Calculated properties

Task: estimate the WC result for hafnium zirconate (#115) (+1% biaxial strain in the (001) plane).
Answer: strain energy 3.737 meV/atom and average in-plane stress (tensile positive) 5.679 GPa

Task: estimate the PBE+U result for SrPbTi2O6 (#25) (at 16 GPa).
Answer: theoretical band gap 2.55 eV
Measurements on Pb0.5Sr0.5TiO3 (alloy) find an optical gap of 3.55 eV (film).

Task: estimate the DFT (PBEsol) result for La2GaAlO6 (P4/mmm) (at 2.5 GPa).
Answer: electron effective mass m* 0.52 m0

Task: estimate the DFT (PBEsol) result for Cs2AgSbCl6 double perovskite (Fm-3m) (+2% biaxial strain in the (110) plane, other dimensions held).
Answer: directionally averaged hole effective mass (harmonic mean) 0.388 m0, strain energy 4.252 meV/atom and average in-plane stress (tensile positive) 1.197 GPa

Task: estimate the LAK result for Cu2GaAlSe4 (#82) (remark: doubtful: it includes the strain energy of another functional's geometry).
Answer: formation enthalpy -0.69 eV per atom

Q: What does DFT (PBEsol) give for Ge2HfSiN4O2 (#1) (+2% uniaxial strain along [010])?
A: The theoretical minimum direct band gap is 2.617 eV.

Q: What does DFT (r2SCAN) give for CoAuSi4 (#166) (+1.6% biaxial strain in the (10-10) plane)?
A: The theoretical band gap is 0.00 eV.

Q: What does PET-OMat-S (machine-learned potential) give for Y2Sc2InN5 (#160)?
A: The softest optical mode frequency at q = 0 (negative if unstable) is 81.73 cm^-1.

Task: estimate the PET-MAD-S 1.6+D3(BJ) (machine-learned potential) result for Al3AsSb2 (#156) (+1.5% biaxial strain in the (11-20) plane) (remark: without LO-TO splitting).
Answer: top zone-centre optical mode 350 cm^-1

Q: What does HSEsol give for Au2Ge (#227)?
A: The theoretical band gap is 0.00 eV.

Task: estimate the DFT (PBE) result for NbMnB2 (#38) (spins alternating (001) planes).
Answer: density 6.999 g/cm3 and average nearest-neighbor distance 2.049 Å

Task: estimate the DFT (PBEsol) result for Sn3GeSi2N8 (#6) (remark: doubtful).
Answer: formation enthalpy -0.28 eV per atom